formula & symmetry & system & functional & remark & energy per atom referenced to the I41/amd structure [meV per atom] \\
\hline
MoGa & #221 & - & WC & doubtful: it includes the strain energy of another functional's geometry & 23.66 \\
ScCrO$_4$ & #141 & input cell in Fddd, No. 70 & MACE-MPA-0 (machine-learned potential) & - & 0.000 \\
spinel CuCr$_2$S$_4$ & - & initial structure: Fd-3m & PET-OMat-S (machine-learned potential) & - & 0.270 \\